Relaxed structures from a DFT study of In at the (11-21)[1-100] symmetric tilt grain boundary in hcp Ru

They can include metastable forms and reference structures, such as a clean host or a free molecule. Learned potentials proposed many of the starting structures, and made any amorphous part.

A periodic cell (InRu159), relaxed in r2SCAN with the first 28 atoms held:
160
Lattice="9.3673 0 0 -4.6836 8.9433 0 0 0 25.8807" pbc="T T T"
Ru 2.342 2.517 0
Ru 7.025 2.517 0
Ru 0 6.989 0
Ru 4.684 6.989 0
Ru 1.033 0.376 0.723
Ru 5.717 0.376 0.723
Ru -1.309 4.848 0.723
Ru 3.375 4.848 0.723
Ru 0.158 2.822 1.337
Ru 4.842 2.822 1.337
Ru -2.184 7.294 1.337
Ru 2.5 7.294 1.337
Ru 3.35 0.806 1.944
Ru 8.034 0.806 1.944
Ru 1.008 5.278 1.944
Ru 5.692 5.278 1.944
Ru 1.333 0.806 23.937
Ru 6.017 0.806 23.937
Ru -1.008 5.278 23.937
Ru 3.675 5.278 23.937
Ru -0.158 2.822 24.543
Ru 4.526 2.822 24.543
Ru -2.5 7.294 24.543
Ru 2.184 7.294 24.543
Ru 3.65 0.376 25.157
Ru 8.334 0.376 25.157
Ru 1.309 4.848 25.157
Ru 5.992 4.848 25.157
Ru 2.497 3.231 2.602
Ru 7.182 3.229 2.599
Ru 0.156 7.704 2.604
Ru 4.838 7.703 2.605
Ru 0.972 1.208 3.243
Ru 5.654 1.207 3.245
Ru -1.37 5.676 3.241
Ru 3.314 5.677 3.243
Ru 0.19 3.663 3.882
Ru 4.873 3.659 3.884
Ru -2.153 8.136 3.878
Ru 2.53 8.133 3.878
Ru 3.31 1.636 4.53
Ru 7.987 1.634 4.542
Ru 0.966 6.102 4.536
Ru 5.651 6.105 4.533
Ru 2.526 4.078 5.182
Ru 7.211 4.085 5.18
Ru 0.185 8.543 5.186
Ru 4.869 8.551 5.183
Ru 0.97 2.051 5.827
Ru 5.658 2.051 5.83
Ru -1.367 6.528 5.815
Ru 3.311 6.512 5.825
Ru 2.522 0.015 6.464
Ru 7.21 0.01 6.465
Ru 0.185 4.486 6.469
Ru 4.864 4.492 6.46
Ru 3.313 2.445 7.117
Ru 8.006 2.441 7.057
Ru 0.977 6.932 7.089
Ru 5.641 6.941 7.096
Ru 4.865 0.413 7.744
Ru 2.533 4.899 7.747
Ru -2.175 4.952 7.706
Ru 0.185 0.417 7.751
Ru 1.011 2.855 8.369
Ru 5.605 2.854 8.373
Ru -1.382 7.325 8.411
Ru 3.32 7.323 8.393
Ru 0.224 5.378 9.024
Ru 2.534 0.831 9.059
Ru 7.205 0.765 9.05
Ru 4.891 5.309 9.052
In -1.366 3.305 9.71
Ru 3.334 3.291 9.706
Ru -3.719 7.763 9.682
Ru 0.976 7.772 9.685
Ru 4.851 1.253 10.332
Ru 2.496 5.745 10.337
Ru 0.188 1.194 10.356
Ru -2.211 5.807 10.371
Ru 1.07 3.697 11.039
Ru 5.628 3.661 11.026
Ru -1.327 8.18 11.009
Ru 3.334 8.172 11.007
Ru 2.502 1.657 11.626
Ru 4.843 6.141 11.586
Ru 0.176 6.167 11.562
Ru 7.153 1.639 11.691
Ru 3.372 4.117 12.225
Ru -3.636 8.571 12.238
Ru 1.024 8.565 12.244
Ru -1.16 4.162 12.37
Ru 0.014 1.927 12.953
Ru 4.658 1.95 12.967
Ru -2.4 6.427 12.985
Ru 2.302 6.419 12.98
Ru 1.286 4.061 13.672
Ru 6.021 4.051 13.661
Ru -1.041 8.541 13.678
Ru 3.663 8.539 13.683
Ru 2.188 1.629 14.296
Ru 6.851 1.605 14.303
Ru -0.17 6.076 14.268
Ru 4.531 6.071 14.261
Ru -1.023 3.638 14.91
Ru 3.692 3.639 14.912
Ru -3.361 8.104 14.896
Ru 1.327 8.098 14.902
Ru -0.161 1.217 15.567
Ru 4.526 1.212 15.563
Ru -2.511 5.69 15.565
Ru 2.175 5.684 15.554
Ru 1.376 3.242 16.206
Ru 6.048 3.237 16.198
Ru -0.974 7.713 16.198
Ru 3.709 7.713 16.194
Ru 2.149 0.791 16.841
Ru 6.836 0.791 16.845
Ru -0.192 5.26 16.836
Ru 4.491 5.269 16.842
Ru -0.969 2.824 17.502
Ru 3.713 2.828 17.488
Ru -3.312 7.294 17.491
Ru 1.371 7.295 17.489
Ru -0.186 0.383 18.138
Ru 4.497 0.384 18.138
Ru -2.528 4.856 18.141
Ru 2.155 4.858 18.141
Ru 1.369 2.418 18.78
Ru 6.054 2.419 18.783
Ru -0.972 6.891 18.782
Ru 3.71 6.892 18.783
Ru -0.183 4.455 19.419
Ru 4.499 4.453 19.415
Ru -2.525 8.925 19.419
Ru 2.157 8.924 19.421
Ru -0.972 2.018 20.056
Ru 3.711 2.02 20.055
Ru -3.315 6.492 20.055
Ru 1.369 6.491 20.054
Ru 2.155 4.051 20.698
Ru 6.84 4.052 20.698
Ru -0.187 8.523 20.699
Ru 4.497 8.523 20.7
Ru 1.374 1.612 21.349
Ru 6.056 1.612 21.347
Ru -0.969 6.084 21.348
Ru 3.716 6.083 21.346
Ru -0.189 3.643 21.999
Ru 4.494 3.644 21.998
Ru -2.531 8.116 21.999
Ru 2.153 8.116 21.998
Ru 3.71 1.194 22.636
Ru 8.394 1.194 22.637
Ru 1.368 5.665 22.636
Ru 6.052 5.665 22.635
Ru 2.186 3.223 23.276
Ru 6.869 3.222 23.276
Ru -0.157 7.694 23.276
Ru 4.527 7.693 23.276

A slab (InRu159, net moment 4.5 μB), relaxed in r2SCAN with the first 28 atoms held:
160
Lattice="9.3673 0 0 -4.6836 8.9433 0 0 0 37.85" pbc="T T F"
Ru 1.324 0.808 16.659
Ru 6.008 0.808 16.659
Ru -1.018 5.279 16.659
Ru 3.666 5.279 16.659
Ru -0.171 2.824 17.26
Ru 4.512 2.824 17.26
Ru -2.513 7.295 17.26
Ru 2.17 7.295 17.26
Ru 3.639 0.375 17.881
Ru 8.323 0.375 17.881
Ru 1.298 4.847 17.881
Ru 5.981 4.847 17.881
Ru 2.342 2.521 18.608
Ru 7.025 2.521 18.608
Ru 0 6.993 18.608
Ru 4.683 6.993 18.608
Ru 1.017 0.392 19.326
Ru 5.701 0.392 19.326
Ru -1.324 4.863 19.326
Ru 3.359 4.863 19.326
Ru 0.151 2.844 19.934
Ru 4.834 2.844 19.934
Ru -2.191 7.316 19.934
Ru 2.492 7.316 19.934
Ru 3.34 0.829 20.549
Ru 8.024 0.829 20.549
Ru 0.998 5.301 20.549
Ru 5.682 5.301 20.549
Ru 1.374 4.048 6.498
Ru 6.056 4.046 6.498
Ru -0.969 8.518 6.498
Ru 3.716 8.519 6.498
Ru 2.156 1.637 7.053
Ru 6.84 1.636 7.053
Ru -0.186 6.108 7.053
Ru 4.497 6.109 7.054
Ru -0.954 3.683 7.613
Ru 3.73 3.682 7.613
Ru -3.296 8.154 7.612
Ru 1.388 8.154 7.613
Ru -0.179 1.22 8.224
Ru 4.504 1.22 8.223
Ru -2.521 5.691 8.223
Ru 2.163 5.691 8.224
Ru 1.352 3.259 8.922
Ru 6.036 3.259 8.922
Ru -0.989 7.731 8.922
Ru 3.694 7.731 8.922
Ru 2.14 0.817 9.546
Ru 6.824 0.817 9.546
Ru -0.202 5.289 9.546
Ru 4.482 5.289 9.546
Ru -0.976 2.84 10.2
Ru 3.708 2.84 10.2
Ru -3.318 7.312 10.2
Ru 1.366 7.312 10.2
Ru -0.197 0.406 10.841
Ru 4.486 0.406 10.841
Ru -2.539 4.878 10.841
Ru 2.144 4.878 10.841
Ru 1.364 2.434 11.5
Ru 6.047 2.434 11.5
Ru -0.978 6.905 11.5
Ru 3.705 6.905 11.5
Ru -0.194 4.467 12.13
Ru 4.49 4.467 12.13
Ru -2.536 8.939 12.13
Ru 2.148 8.939 12.13
Ru -0.981 2.031 12.766
Ru 3.703 2.031 12.767
Ru -3.323 6.503 12.766
Ru 1.361 6.503 12.766
Ru 2.146 4.063 13.412
Ru 6.83 4.063 13.412
Ru -0.196 8.534 13.412
Ru 4.488 8.534 13.412
Ru 1.364 1.619 14.065
Ru 6.048 1.619 14.066
Ru -0.978 6.091 14.065
Ru 3.706 6.091 14.066
Ru -0.199 3.651 14.716
Ru 4.484 3.651 14.716
Ru -2.541 8.122 14.716
Ru 2.143 8.122 14.716
Ru 3.701 1.198 15.355
Ru 8.385 1.198 15.355
Ru 1.359 5.67 15.355
Ru 6.043 5.669 15.355
Ru 2.177 3.226 15.995
Ru 6.861 3.226 15.995
Ru -0.164 7.698 15.995
Ru 4.519 7.698 15.995
Ru 2.49 3.248 21.211
Ru 7.174 3.248 21.213
Ru 0.148 7.719 21.212
Ru 4.831 7.718 21.209
Ru 5.646 1.221 21.849
Ru 3.303 5.693 21.848
Ru 0.961 1.222 21.852
Ru -1.381 5.693 21.85
Ru 0.177 3.672 22.487
Ru 4.861 3.671 22.485
Ru -2.164 8.145 22.489
Ru 2.52 8.145 22.489
Ru 3.299 1.641 23.141
Ru 7.983 1.64 23.144
Ru 0.958 6.113 23.139
Ru 5.639 6.113 23.143
Ru 2.517 4.08 23.789
Ru 7.201 4.08 23.788
Ru 0.174 8.552 23.79
Ru 4.857 8.557 23.793
Ru 0.958 2.051 24.434
Ru 5.641 2.053 24.433
Ru -1.384 6.522 24.435
Ru 3.301 6.525 24.435
Ru 2.518 0.02 25.075
Ru 7.196 0.021 25.071
Ru 0.174 4.491 25.074
Ru 4.855 4.49 25.073
Ru 3.299 2.452 25.718
Ru 7.984 2.456 25.719
Ru 0.957 6.931 25.714
Ru 5.644 6.933 25.709
Ru 4.86 0.424 26.348
Ru 2.515 4.896 26.348
Ru 0.181 0.431 26.373
Ru -2.165 4.89 26.354
Ru 0.953 2.875 27.018
Ru 5.637 2.868 27.009
Ru -1.386 7.331 27.01
Ru 3.297 7.343 27.003
Ru 0.177 5.304 27.644
Ru 4.86 5.299 27.644
Ru 2.516 0.84 27.663
Ru 7.203 0.833 27.656
Ru -1.378 3.273 28.304
Ru 3.301 3.285 28.303
Ru -3.735 7.748 28.307
Ru 0.953 7.75 28.308
Ru 0.156 1.228 28.916
Ru -2.186 5.718 28.92
Ru 2.509 5.729 28.919
Ru 4.84 1.248 28.957
Ru 0.983 3.708 29.593
Ru 5.652 3.688 29.613
Ru -1.364 8.134 29.615
Ru 3.309 8.147 29.605
Ru 2.582 1.666 30.215
Ru 7.162 1.652 30.19
Ru 0.191 6.114 30.238
Ru 4.874 6.123 30.213
Ru -1.405 4.117 30.794
Ru 3.298 4.11 30.79
Ru -3.707 8.495 30.808
Ru 0.953 8.537 30.811
Ru 4.873 2.048 31.364
Ru -2.144 6.514 31.36
Ru 2.537 6.518 31.357
In 0.176 2.029 31.702

A slab (InRu160, net moment 3.1 μB), relaxed in r2SCAN with the first 28 atoms held:
161
Lattice="9.3673 0 0 -4.6836 8.9433 0 0 0 37.85" pbc="T T F"
Ru 1.324 0.808 16.659
Ru 6.008 0.808 16.659
Ru -1.018 5.279 16.659
Ru 3.666 5.279 16.659
Ru -0.171 2.824 17.26
Ru 4.512 2.824 17.26
Ru -2.513 7.295 17.26
Ru 2.17 7.295 17.26
Ru 3.639 0.375 17.881
Ru 8.323 0.375 17.881
Ru 1.298 4.847 17.881
Ru 5.981 4.847 17.881
Ru 2.342 2.521 18.608
Ru 7.025 2.521 18.608
Ru 0 6.993 18.608
Ru 4.683 6.993 18.608
Ru 1.017 0.392 19.326
Ru 5.701 0.392 19.326
Ru -1.324 4.863 19.326
Ru 3.359 4.863 19.326
Ru 0.151 2.844 19.934
Ru 4.834 2.844 19.934
Ru -2.191 7.316 19.934
Ru 2.492 7.316 19.934
Ru 3.34 0.829 20.549
Ru 8.024 0.829 20.549
Ru 0.998 5.301 20.549
Ru 5.682 5.301 20.549
In -0.2 2.017 5.49
Ru 6.025 4.035 6.475
Ru 1.399 4.086 6.456
Ru -0.955 8.527 6.493
Ru 3.689 8.474 6.463
Ru 2.165 1.626 7.03
Ru 6.807 1.618 7.029
Ru -0.179 6.105 7.057
Ru 4.483 6.114 7.063
Ru -0.977 3.708 7.628
Ru 3.711 3.67 7.601
Ru -3.29 8.137 7.629
Ru 1.383 8.139 7.608
Ru 4.51 1.212 8.243
Ru -2.532 5.691 8.217
Ru -0.188 1.188 8.25
Ru 2.183 5.713 8.258
Ru 1.348 3.265 8.9
Ru 6.044 3.257 8.908
Ru -0.999 7.733 8.923
Ru 3.699 7.723 8.936
Ru 2.135 0.82 9.539
Ru 6.83 0.82 9.543
Ru -0.201 5.295 9.556
Ru 4.488 5.281 9.55
Ru -0.97 2.844 10.193
Ru 3.702 2.836 10.197
Ru -3.317 7.313 10.195
Ru 1.363 7.314 10.203
Ru -0.198 0.411 10.841
Ru 4.484 0.406 10.842
Ru -2.537 4.879 10.839
Ru 2.143 4.876 10.836
Ru 1.363 2.437 11.493
Ru 6.047 2.435 11.492
Ru -0.978 6.907 11.503
Ru 3.704 6.906 11.503
Ru -0.194 4.468 12.132
Ru 4.489 4.465 12.129
Ru -2.535 8.941 12.133
Ru 2.147 8.94 12.133
Ru -0.983 2.03 12.769
Ru 3.705 2.03 12.767
Ru -3.324 6.502 12.767
Ru 1.362 6.502 12.768
Ru 2.147 4.062 13.412
Ru 6.829 4.062 13.41
Ru -0.195 8.535 13.416
Ru 4.489 8.536 13.412
Ru 1.363 1.621 14.064
Ru 6.047 1.621 14.065
Ru -0.979 6.09 14.066
Ru 3.707 6.091 14.063
Ru 4.485 3.65 14.715
Ru -0.199 3.65 14.715
Ru -2.542 8.123 14.714
Ru 2.143 8.123 14.715
Ru 3.7 1.198 15.355
Ru 8.385 1.198 15.353
Ru 1.359 5.67 15.353
Ru 6.043 5.67 15.354
Ru 2.177 3.227 15.995
Ru 6.861 3.226 15.996
Ru -0.164 7.698 15.995
Ru 4.52 7.697 15.997
Ru 2.49 3.248 21.213
Ru 7.174 3.248 21.212
Ru 0.148 7.72 21.213
Ru 4.832 7.719 21.213
Ru 0.961 1.221 21.85
Ru -1.38 5.693 21.85
Ru 3.304 5.693 21.85
Ru 5.645 1.222 21.85
Ru 0.177 3.672 22.486
Ru 4.861 3.672 22.487
Ru -2.165 8.143 22.487
Ru 2.519 8.143 22.487
Ru 3.298 1.64 23.141
Ru 7.982 1.64 23.141
Ru 0.956 6.112 23.141
Ru 5.64 6.111 23.141
Ru 2.517 4.081 23.789
Ru 7.201 4.081 23.789
Ru 0.175 8.552 23.789
Ru 4.859 8.552 23.789
Ru 0.957 2.053 24.435
Ru 5.641 2.053 24.435
Ru -1.385 6.524 24.435
Ru 3.299 6.524 24.435
Ru 2.515 0.02 25.076
Ru 7.198 0.02 25.076
Ru 0.173 4.492 25.076
Ru 4.856 4.492 25.076
Ru 3.3 2.456 25.716
Ru 7.984 2.456 25.716
Ru 0.958 6.927 25.716
Ru 5.642 6.927 25.716
Ru 0.176 0.423 26.351
Ru 4.86 0.423 26.351
Ru -2.165 4.894 26.351
Ru 2.518 4.894 26.351
Ru 0.955 2.869 27.009
Ru 5.639 2.869 27.009
Ru -1.387 7.341 27.009
Ru 3.297 7.341 27.009
Ru 2.52 0.831 27.649
Ru 7.203 0.831 27.649
Ru 0.178 5.302 27.649
Ru 4.861 5.302 27.65
Ru -1.389 3.279 28.304
Ru 3.295 3.279 28.304
Ru -3.731 7.751 28.304
Ru 0.953 7.751 28.304
Ru 0.164 1.25 28.927
Ru 4.847 1.25 28.927
Ru -2.178 5.721 28.927
Ru 2.505 5.721 28.927
Ru 0.974 3.681 29.625
Ru 5.658 3.681 29.625
Ru -1.368 8.153 29.625
Ru 3.316 8.153 29.625
Ru 2.541 1.672 30.236
Ru 7.225 1.672 30.236
Ru 0.2 6.144 30.236
Ru 4.883 6.144 30.236
Ru -1.375 4.098 30.796
Ru 3.309 4.098 30.796
Ru -3.717 8.57 30.796
Ru 0.967 8.57 30.795
Ru 0.185 2.038 31.352
Ru 4.869 2.038 31.352
Ru -2.157 6.509 31.352
Ru 2.527 6.51 31.352

A slab (InRu160, net moment 3 μB), relaxed in r2SCAN with the first 28 atoms held:
161
Lattice="9.3673 0 0 -4.6836 8.9433 0 0 0 37.85" pbc="T T F"
Ru 1.324 0.808 16.659
Ru 6.008 0.808 16.659
Ru -1.018 5.279 16.659
Ru 3.666 5.279 16.659
Ru -0.171 2.824 17.26
Ru 4.512 2.824 17.26
Ru -2.513 7.295 17.26
Ru 2.17 7.295 17.26
Ru 3.639 0.375 17.881
Ru 8.323 0.375 17.881
Ru 1.298 4.847 17.881
Ru 5.981 4.847 17.881
Ru 2.342 2.521 18.608
Ru 7.025 2.521 18.608
Ru 0 6.993 18.608
Ru 4.683 6.993 18.608
Ru 1.017 0.392 19.326
Ru 5.701 0.392 19.326
Ru -1.324 4.863 19.326
Ru 3.359 4.863 19.326
Ru 0.151 2.844 19.934
Ru 4.834 2.844 19.934
Ru -2.191 7.316 19.934
Ru 2.492 7.316 19.934
Ru 3.34 0.829 20.549
Ru 8.024 0.829 20.549
Ru 0.998 5.301 20.549
Ru 5.682 5.301 20.549
Ru 1.373 4.047 6.498
Ru 6.056 4.046 6.498
Ru -0.969 8.518 6.498
Ru 3.716 8.52 6.498
Ru 2.156 1.637 7.053
Ru 6.84 1.636 7.053
Ru -0.186 6.108 7.054
Ru 4.497 6.11 7.053
Ru -0.954 3.683 7.613
Ru 3.73 3.682 7.612
Ru -3.296 8.154 7.612
Ru 1.388 8.154 7.612
Ru -0.179 1.22 8.224
Ru 4.504 1.219 8.223
Ru -2.521 5.691 8.223
Ru 2.163 5.691 8.224
Ru 1.352 3.259 8.922
Ru 6.036 3.259 8.922
Ru -0.989 7.731 8.922
Ru 3.694 7.731 8.922
Ru 2.14 0.817 9.546
Ru 6.824 0.817 9.546
Ru -0.202 5.289 9.546
Ru 4.482 5.289 9.546
Ru -0.976 2.84 10.2
Ru 3.708 2.84 10.2
Ru -3.318 7.312 10.2
Ru 1.366 7.312 10.2
Ru -0.197 0.406 10.841
Ru 4.486 0.406 10.84
Ru -2.539 4.878 10.841
Ru 2.144 4.878 10.841
Ru 1.363 2.434 11.5
Ru 6.047 2.433 11.5
Ru -0.978 6.905 11.5
Ru 3.705 6.905 11.5
Ru -0.194 4.467 12.13
Ru 4.49 4.467 12.13
Ru -2.536 8.939 12.13
Ru 2.148 8.939 12.13
Ru -0.981 2.031 12.766
Ru 3.703 2.031 12.766
Ru -3.322 6.503 12.766
Ru 1.361 6.503 12.766
Ru 2.146 4.063 13.412
Ru 6.829 4.062 13.412
Ru -0.196 8.534 13.412
Ru 4.488 8.534 13.412
Ru 1.364 1.619 14.065
Ru 6.048 1.619 14.065
Ru -0.978 6.091 14.065
Ru 3.706 6.091 14.066
Ru -0.199 3.651 14.716
Ru 4.484 3.651 14.716
Ru -2.541 8.122 14.716
Ru 2.142 8.122 14.716
Ru 3.701 1.198 15.355
Ru 8.385 1.198 15.354
Ru 1.359 5.669 15.355
Ru 6.043 5.67 15.354
Ru 2.178 3.226 15.995
Ru 6.861 3.227 15.995
Ru -0.164 7.698 15.995
Ru 4.519 7.698 15.996
Ru 2.489 3.248 21.212
Ru 7.174 3.246 21.211
Ru 0.145 7.717 21.21
Ru 4.831 7.719 21.212
Ru 0.961 1.22 21.849
Ru -1.383 5.692 21.849
Ru 3.302 5.691 21.85
Ru 5.644 1.22 21.852
Ru 0.175 3.669 22.487
Ru 4.859 3.67 22.488
Ru -2.165 8.143 22.487
Ru 2.519 8.143 22.489
Ru 3.298 1.639 23.144
Ru 7.981 1.64 23.143
Ru 0.956 6.11 23.141
Ru 5.64 6.109 23.137
Ru 2.517 4.077 23.789
Ru 7.198 4.077 23.788
Ru 4.856 8.549 23.79
Ru 0.172 8.554 23.791
Ru 0.956 2.05 24.434
Ru 5.64 2.047 24.436
Ru -1.384 6.518 24.43
Ru 3.297 6.52 24.431
Ru 2.51 0.019 25.068
Ru 7.2 0.016 25.074
Ru 0.17 4.484 25.072
Ru 4.856 4.488 25.075
Ru 7.98 2.448 25.72
Ru 3.298 2.454 25.719
Ru 0.954 6.928 25.712
Ru 5.641 6.927 25.71
Ru 0.174 0.422 26.35
Ru 4.863 0.428 26.375
Ru -2.17 4.888 26.352
Ru 2.515 4.888 26.353
Ru 0.951 2.866 27.013
Ru 5.637 2.875 27.024
Ru -1.386 7.332 26.981
Ru 3.292 7.328 27.009
Ru 2.516 0.831 27.644
Ru 4.853 5.309 27.641
Ru 7.199 0.826 27.665
Ru 0.172 5.294 27.656
Ru -1.384 3.268 28.311
Ru 3.299 3.268 28.308
Ru -3.736 7.737 28.297
Ru 0.953 7.745 28.301
Ru 4.845 1.234 28.922
Ru -2.185 5.71 28.902
Ru 2.493 5.717 28.914
Ru 0.175 1.234 28.968
Ru 0.972 3.667 29.624
Ru 5.66 3.706 29.597
Ru -1.398 8.128 29.568
Ru 3.325 8.128 29.592
Ru 2.507 1.632 30.213
Ru 7.255 1.632 30.22
Ru 0.182 6.111 30.213
Ru 4.875 6.127 30.253
Ru -1.383 4.111 30.797
Ru 3.264 4.147 30.792
Ru -3.707 8.546 30.823
Ru 0.845 8.517 30.856
Ru 0.172 2.022 31.393
Ru -2.168 6.513 31.374
Ru 2.518 6.554 31.351
In 4.979 2.197 31.804
Ru -1.322 8.864 31.989

A slab (InRu159, net moment 4.4 μB), relaxed in r2SCAN with the first 28 atoms held:
160
Lattice="9.3673 0 0 -4.6836 8.9433 0 0 0 37.85" pbc="T T F"
Ru 1.324 0.808 16.659
Ru 6.008 0.808 16.659
Ru -1.018 5.279 16.659
Ru 3.666 5.279 16.659
Ru -0.171 2.824 17.26
Ru 4.512 2.824 17.26
Ru -2.513 7.295 17.26
Ru 2.17 7.295 17.26
Ru 3.639 0.375 17.881
Ru 8.323 0.375 17.881
Ru 1.298 4.847 17.881
Ru 5.981 4.847 17.881
Ru 2.342 2.521 18.608
Ru 7.025 2.521 18.608
Ru 0 6.993 18.608
Ru 4.683 6.993 18.608
Ru 1.017 0.392 19.326
Ru 5.701 0.392 19.326
Ru -1.324 4.863 19.326
Ru 3.359 4.863 19.326
Ru 0.151 2.844 19.934
Ru 4.834 2.844 19.934
Ru -2.191 7.316 19.934
Ru 2.492 7.316 19.934
Ru 3.34 0.829 20.549
Ru 8.024 0.829 20.549
Ru 0.998 5.301 20.549
Ru 5.682 5.301 20.549
In 6.745 1.658 6.519
Ru 1.38 4.05 6.489
Ru 6.02 4.237 6.47
Ru 3.652 8.375 6.495
Ru -0.972 8.508 6.498
Ru 2.152 1.63 7.035
Ru -0.19 6.12 7.066
Ru 4.483 6.106 7.07
Ru -0.942 3.711 7.646
Ru 3.728 3.692 7.633
Ru -3.29 8.148 7.608
Ru 1.432 8.111 7.564
Ru 4.472 1.196 8.239
Ru 2.162 5.679 8.238
Ru -0.173 1.191 8.259
Ru -2.506 5.697 8.269
Ru 1.343 3.254 8.915
Ru 6.047 3.262 8.867
Ru -0.992 7.72 8.938
Ru 3.707 7.722 8.96
Ru 2.139 0.819 9.513
Ru 6.837 0.815 9.553
Ru -0.194 5.289 9.558
Ru 4.496 5.28 9.565
Ru -0.976 2.831 10.187
Ru 3.707 2.842 10.199
Ru -3.317 7.31 10.204
Ru 1.363 7.315 10.201
Ru -0.197 0.416 10.844
Ru 4.484 0.408 10.834
Ru -2.536 4.871 10.844
Ru 2.144 4.873 10.84
Ru 1.367 2.436 11.495
Ru 6.042 2.438 11.487
Ru -0.98 6.902 11.505
Ru 3.707 6.907 11.506
Ru 2.147 0.001 12.136
Ru 6.829 0.005 12.11
Ru -0.194 4.462 12.128
Ru 4.491 4.463 12.133
Ru -0.979 2.033 12.769
Ru 3.704 2.028 12.764
Ru -3.323 6.504 12.77
Ru 1.361 6.505 12.766
Ru 2.147 4.062 13.414
Ru 6.828 4.061 13.411
Ru -0.197 8.535 13.413
Ru 4.49 8.536 13.415
Ru 1.363 1.621 14.067
Ru 6.048 1.619 14.061
Ru -0.976 6.089 14.064
Ru 3.704 6.092 14.067
Ru -0.199 3.65 14.716
Ru 4.485 3.651 14.714
Ru -2.541 8.122 14.715
Ru 2.142 8.124 14.713
Ru 3.702 1.199 15.354
Ru 8.385 1.198 15.352
Ru 1.359 5.671 15.354
Ru 6.042 5.67 15.355
Ru 2.178 3.226 15.996
Ru 6.861 3.225 15.995
Ru -0.165 7.698 15.993
Ru 4.519 7.699 15.995
Ru 2.49 3.248 21.213
Ru 7.174 3.248 21.212
Ru 0.148 7.72 21.213
Ru 4.832 7.719 21.212
Ru 0.962 1.221 21.85
Ru 5.645 1.222 21.85
Ru -1.38 5.693 21.85
Ru 3.304 5.693 21.85
Ru 0.177 3.672 22.487
Ru 4.861 3.672 22.487
Ru -2.165 8.143 22.487
Ru 2.519 8.143 22.487
Ru 3.298 1.64 23.141
Ru 7.982 1.64 23.141
Ru 0.956 6.111 23.141
Ru 5.64 6.111 23.141
Ru 2.517 4.081 23.789
Ru 7.201 4.081 23.789
Ru 0.175 8.552 23.789
Ru 4.859 8.552 23.789
Ru 0.957 2.053 24.435
Ru 5.641 2.053 24.435
Ru -1.385 6.524 24.435
Ru 3.299 6.524 24.435
Ru 2.515 0.02 25.076
Ru 7.198 0.02 25.076
Ru 0.173 4.492 25.076
Ru 4.856 4.492 25.076
Ru 3.3 2.455 25.716
Ru 7.984 2.456 25.716
Ru 0.958 6.927 25.716
Ru 5.642 6.927 25.716
Ru 0.176 0.423 26.351
Ru 4.86 0.423 26.351
Ru -2.166 4.894 26.351
Ru 2.518 4.894 26.351
Ru 0.955 2.869 27.009
Ru 5.639 2.869 27.009
Ru -1.387 7.341 27.009
Ru 3.297 7.341 27.009
Ru 2.52 0.831 27.649
Ru 7.203 0.831 27.649
Ru 0.178 5.302 27.649
Ru 4.861 5.302 27.65
Ru -1.389 3.279 28.304
Ru 3.295 3.279 28.304
Ru -3.731 7.751 28.304
Ru 0.953 7.751 28.304
Ru 0.164 1.25 28.927
Ru 4.847 1.25 28.927
Ru -2.178 5.721 28.927
Ru 2.505 5.721 28.927
Ru 0.974 3.681 29.625
Ru 5.658 3.681 29.625
Ru -1.368 8.153 29.625
Ru 3.316 8.153 29.625
Ru 2.541 1.672 30.236
Ru 7.225 1.672 30.236
Ru 0.2 6.144 30.236
Ru 4.883 6.144 30.236
Ru -1.375 4.098 30.796
Ru 3.309 4.098 30.796
Ru -3.718 8.571 30.796
Ru 0.967 8.57 30.796
Ru 0.185 2.038 31.352
Ru 4.868 2.038 31.352
Ru -2.157 6.509 31.352
Ru 2.527 6.51 31.352
